When hexagonal Ti4AuC2Sb (P-6m2, No. 187) is calculated with r2SCAN meta-GGA, the electric field gradient (EFG) V_zz at gold nuclei is -35.4 ×10²¹ V/m², the asymmetry parameter of the electric field gradient at Au is 0.00, the Au quadrupolar coupling constant C_Q (absolute value) is 468 MHz, the highest zero-field quadrupole resonance frequency of the Au nuclei is 234 MHz and the electric field gradient (EFG) V_zz at carbon nuclei is 0.07 ×10²¹ V/m². We ran r2SCAN meta-GGA on Ca3Ga2Si3O12 garnet (300 K) and found that its phonon frequency below which 50% of the heat is carried is 65 1/cm and its phonon frequency below which 90% of the heat is carried is 199 1/cm. When Ge vacancy in Al2GeSe (I-42d) is calculated with r²SCAN with HSE06 band edges (remark: further charges may be stable), the (1−/0) CTL above the VBM is 1.08 eV, the (1−/0) CTL below the CBM is 0.73 eV, the (2−/1−) CTL above the VBM is 1.14 eV and the (2−/1−) CTL below the CBM is 0.67 eV. We ran r2SCAN meta-GGA on La2Rh3Ir2B4 (Fmmm) and found that its Ir quadrupolar coupling constant C_Q (absolute value) is 330 MHz and its highest zero-field quadrupole resonance frequency of the Ir nuclei is 166 MHz. When holes in the valence band of hexagonal Ba2Zn2Sb2O (P63/mmc, No. 194) is calculated with HSE06 + SOC, the maximum power factor divided by relaxation time at 300 K is 2.7 ×10¹⁰ W/(m K² s), the maximum power factor divided by relaxation time at 600 K is 8.5 ×10¹⁰ W/(m K² s) and the maximum power factor divided by relaxation time at 900 K is 16 ×10¹⁰ W/(m K² s). When the 1L MoSe2–a-TiO1.45N0.36 interface is calculated with r2SCAN meta-GGA (remark: a learned potential made the glass; this method failed its lab check), the ρ (insulator) is 3.529 g/cm^3 and the optical permittivity of the dielectric is 5.671. We ran r2SCAN meta-GGA on monoclinic ZnSeF (C2, No. 5) and found that its Zn RMS displacement per axis at 0 K is 0.051 Å, its Se RMS displacement per axis at 0 K is 0.048 Å and its F RMS displacement per axis at 0 K is 0.076 Å. We ran r²SCAN + SOC on rhombohedral RbOsBr6 (R-3m, No. 166) and found that its MAE density is 4.08 MJ/m³ and its E_MCA is 6.4 meV per magnetic atom. We ran r2SCAN meta-GGA on tetragonal La2Ni3AuGe4 (P-4m2, No. 115) and found that its electric field gradient (EFG) V_zz at gold nuclei is -4.37 ×10²¹ V/m² and its asymmetry parameter of the electric field gradient at Au is 0.00. We ran r2SCAN meta-GGA on monoclinic Na2YTiS4 (P2/m, No. 10) and found that its number of 4d electrons per yttrium atom in filled states is 1.8, its number of 3d electrons per titanium atom in filled states is 2.5, its centre of gravity of the occupied Ti 3d states with respect to the top of the valence band is -2.60 eV, its number of 3p electrons per sulfur atom in filled states is 4.9 and its centre of gravity of the occupied S 3p states with respect to the top of the valence band is -3.40 eV. When tetragonal Co2NiPdN (P4/mmm, No. 123) is calculated with r²SCAN + SOC, the MAE density is -1.46 MJ/m³ and the E_MCA is -0.17 meV per magnetic atom. We ran r2SCAN meta-GGA on tetragonal CaAuAl6 (P4/mmm, No. 123) and found that its number of interstitial electrons per formula unit is 0.57. When CaPaAsO2 (I4mm) is calculated with r²SCAN shifted to the HSE06 gap, the energy at which direct absorption first reaches 10 per micrometre is 1.36 eV. We ran r2SCAN meta-GGA on orthorhombic Sr2Pt2In (Immm, No. 71) and found that its electric field gradient (EFG) V_zz at platinum nuclei is 26.3 ×10²¹ V/m² and its asymmetry parameter of the electric field gradient at Pt is 0.93. We ran r²SCAN + SOC on tetragonal V5Cr4Ru (P4/mmm, No. 123) and found that its local orbital moment on Ru for spin quantisation along the c axis is 0.020 Bohr magnetons and its Ru orbital moment for magnetization along the a axis is 0.017 Bohr magnetons. We ran r²SCAN with HSE06 band edges on a nitrogen-on-oxygen substitution in ZnAl2O4 spinel and found that its unpaired electron count at charge +3 is 2.